DFT results

Task: estimate the HSE06 result for the B-N pair (BC–NC) in 4H-silicon carbide (4H polytype, charge +1, spin 1/2, on the hexagonal site of C and the quasi-cubic site of C, about C1 symmetry, nucleus: Si with 3 C at 1.87 to 1.91 Å and 1 B at 1.98 Å, 1.98 Å from the atom with the most spin) (remark: the isotropic part lacks core polarization).
Answer: ²⁹Si principal hyperfine coupling constant (smallest in magnitude) 11.3 MHz, ²⁹Si principal hyperfine coupling constant (intermediate in magnitude) 13.4 MHz and largest-magnitude principal value of the ²⁹Si hyperfine tensor -22.9 MHz

Task: estimate the HSE06 result for a Mn substitutional (MnSi) in diamond cubic silicon in Fd-3m, No. 227 (charge +1, spin 1, about Td symmetry, nucleus: Si with 4 Si at 2.35 to 2.36 Å, 3.88 Å from the atom with the most spin, mean of 12 alike) (remark: may be spin-contaminated; the isotropic part lacks core polarization).
Answer: ²⁹Si principal hyperfine coupling constant (smallest in magnitude) -4.38 MHz, ²⁹Si principal hyperfine coupling constant (intermediate in magnitude) -6.46 MHz and largest-magnitude principal value of the ²⁹Si hyperfine tensor -6.79 MHz